DFT results

amorphous Ga-Zn mixed oxide with a molar Ga-to-Zn ratio of 1:2, O atom (bonded to 1 Ga and 3 Zn at 1.87 to 2.18 Å) (the higher in coupling of 2 such), pristine, quenched model 4 by HSE06 on r2SCAN geometries (remark: such values missed their lab check; a learned potential made the glass) => quadrupole coupling C_Q of ¹⁷O 2.31 MHz
amorphous In-Ga mixed oxide with a molar In-to-Ga ratio of 2:1, O atom (bonded to 2 In and 2 Ga; 3.36 Å from the defect) at an O vacancy holding one H (charge +1; as H on metal; the missing O was bonded to 1 In and 2 Ga; nearest metals In at 1.6 Å, Ga at 1.9 Å, Ga at 3.2 Å, In at 3.2 Å and Ga at 3.3 Å) by LAK on r2SCAN geometries (remark: such values missed their lab check; a learned potential made the glass; includes a lasting rearrangement of the glass) => quadrupole coupling C_Q of ¹⁷O 1.70 MHz
amorphous In-Zn mixed oxide with a molar In-to-Zn ratio of 1:2, O atom (bonded to 1 In and 3 Zn; 2.54 Å from the defect) at interstitial H (charge -1; as a hydroxyl; nearest metals Zn at 2.4 Å, In at 2.5 Å, Zn at 2.6 Å, In at 2.7 Å and Zn at 2.7 Å) by LAK on r2SCAN geometries (remark: such values missed their lab check; a learned potential made the glass; it may ionize in a larger cell; metals trap two of the electrons, and in HSE06 such forms are almost never as stable as charge +1) => quadrupole coupling C_Q of ¹⁷O 2.16 MHz
amorphous oxide with a metal composition of In:Ga:Zn = 1:4:1, O atom (bonded to 1 In, 1 Ga and 1 Zn; 3.23 Å from the defect) at interstitial H (charge -1; as H on metal; nearest metals In at 1.8 Å, Ga at 2.2 Å, Ga at 2.5 Å, Ga at 2.7 Å and In at 2.8 Å) by HSE06 on r2SCAN geometries (remark: such values missed their lab check; a learned potential made the glass; usually not the lowest form at this charge; includes a lasting rearrangement of the glass) => quadrupole coupling C_Q of ¹⁷O 4.95 MHz
amorphous Ga-Zn mixed oxide with a molar Ga-to-Zn ratio of 1:1, O atom (bonded to 2 Ga and 1 Zn; 2.20 Å from the defect) at an O vacancy holding one H (charge -1; as H on metal; the missing O was bonded to 2 Ga and 2 Zn; nearest metals Ga at 1.1 Å, Ga at 1.7 Å, Zn at 2.3 Å, Zn at 2.4 Å and Zn at 3.5 Å) by r2SCAN (remark: such values missed their lab check; a learned potential made the glass; metals trap two of the electrons) => quadrupole coupling C_Q of ¹⁷O 5.70 MHz, field-gradient asymmetry η 0.62
amorphous oxide with a metal composition of In:Ga:Zn = 3:2:1, O atom (neighbours Ga at 1.93 Å (which has 4 O), In at 2.17 Å (5 O), In at 2.19 Å (5 O), In at 2.20 Å (5 O); 3.79 Å from the defect) at an O vacancy holding one H (charge +1; as H on metal; the missing O was bonded to 3 In; nearest metals In at 2.0 Å, In at 2.5 Å, In at 3.2 Å, In at 3.3 Å and Ga at 3.5 Å) by r2SCAN (remark: such values missed their lab check; a learned potential made the glass) => quadrupole coupling C_Q of ¹⁷O -2.37 MHz, field-gradient asymmetry η 0.68
amorphous Ga-Zn mixed oxide with a molar Ga-to-Zn ratio of 5:1, O atom (neighbours Ga at 1.84 Å (which has 4 O), Ga at 1.85 Å (5 O), Ga at 2.02 Å (4 O); 2.54 Å from the defect) at an O vacancy holding two H (charge 0; as two H on metals; the missing O was bonded to 2 Ga and 1 Zn; nearest metals Ga at 1.7 Å, Ga at 1.9 Å, Zn at 2.0 Å, Ga at 3.0 Å and Ga at 3.2 Å) by HSE06 on r2SCAN geometries (remark: such values missed their lab check; a learned potential made the glass) => quadrupole coupling C_Q of ¹⁷O 5.41 MHz, field-gradient asymmetry η 0.15
amorphous oxide with a metal composition of In:Ga:Zn = 2:3:1, O atom (bonded to 1 In, 2 Ga and 1 Zn; 3.85 Å from the defect) at interstitial H (charge +1; as a hydroxyl; nearest metals Ga at 2.4 Å, Ga at 2.6 Å, In at 2.7 Å, Ga at 2.8 Å and Ga at 3.0 Å) by r2SCAN (remark: such values missed their lab check; a learned potential made the glass; the sign means little, as η is near 1) => quadrupole coupling C_Q of ¹⁷O 2.23 MHz, field-gradient asymmetry η 0.98
amorphous In-Ga-Zn oxide (In:Ga:Zn = 1:2:1), O atom (bonded to 1 In and 2 Ga at 1.84 to 2.41 Å), defect-free, quenched sample 5 by r2SCAN (remark: such values missed their lab check; a learned potential made the glass) => quadrupole coupling C_Q of ¹⁷O 5.45 MHz, field-gradient asymmetry η 0.85
amorphous In-Zn oxide (In:Zn = 2:1), O atom (bonded to 1 In and 2 Zn; 2.92 Å from the defect) at interstitial H (charge -1; as a hydroxyl; nearest metals Zn at 2.5 Å, Zn at 2.6 Å, Zn at 2.6 Å, In at 2.7 Å and In at 2.8 Å) by HSE06 on r2SCAN geometries (remark: such values missed their lab check; a learned potential made the glass; it may ionize in a larger cell; metals trap two of the electrons, and in HSE06 such forms are almost never as stable as charge +1) => quadrupole coupling C_Q of ¹⁷O 6.05 MHz
amorphous Ga-Zn mixed oxide with a molar Ga-to-Zn ratio of 2:1, O atom (bonded to 1 Ga and 2 Zn at 1.82 to 1.98 Å), pristine, quenched model 3 by HSE06 on r2SCAN geometries (remark: such values missed their lab check; a learned potential made the glass) => quadrupole coupling C_Q of ¹⁷O 4.98 MHz
amorphous In-Ga oxide (In:Ga = 1:2), O atom (bonded to 1 In and 2 Ga at 1.90 to 2.07 Å), defect-free, quenched sample 8 by HSE06 on r2SCAN geometries (remark: such values missed their lab check; a learned potential made the glass) => quadrupole coupling C_Q of ¹⁷O 4.46 MHz
amorphous In-Ga mixed oxide with a molar In-to-Ga ratio of 1:5, O atom (bonded to 3 Ga; 3.70 Å from the defect) at interstitial H (charge -1; as a hydroxyl; nearest metals Ga at 2.3 Å, Ga at 2.5 Å, Ga at 2.6 Å, Ga at 2.7 Å and Ga at 2.7 Å) by LAK on r2SCAN geometries (remark: such values missed their lab check; a learned potential made the glass; metals trap two of the electrons, and in HSE06 such forms are almost never as stable as charge +1; includes a lasting rearrangement of the glass) => quadrupole coupling C_Q of ¹⁷O 6.09 MHz
amorphous oxide with a metal composition of In:Ga:Zn = 1:3:6, O atom (bonded to 1 In, 1 Ga and 2 Zn at 1.86 to 2.27 Å), pristine, quenched model 6 by HSE06 on r2SCAN geometries (remark: such values missed their lab check; a learned potential made the glass) => quadrupole coupling C_Q of ¹⁷O 1.74 MHz
amorphous InGaZnO4 generated with a cooling rate of 3 K/ps, O atom (bonded to 2 In and 1 Ga; 2.74 Å from the defect) at an O vacancy holding one H (charge +1; as H on metal; the missing O was bonded to 2 In and 2 Zn; nearest metals Zn at 1.9 Å, In at 2.0 Å, Zn at 2.3 Å, In at 2.4 Å and Ga at 3.4 Å) by r2SCAN (remark: such values missed their lab check; a learned potential made the glass; the sign means little, as η is near 1) => quadrupole coupling C_Q of ¹⁷O 3.33 MHz, field-gradient asymmetry η 0.94
amorphous In-Ga-Zn oxide (In:Ga:Zn = 2:1:3), O atom (bonded to 1 In and 3 Zn at 1.96 to 2.30 Å), defect-free, quenched sample 4 by HSE06 on r2SCAN geometries (remark: such values missed their lab check; a learned potential made the glass) => quadrupole coupling C_Q of ¹⁷O 3.19 MHz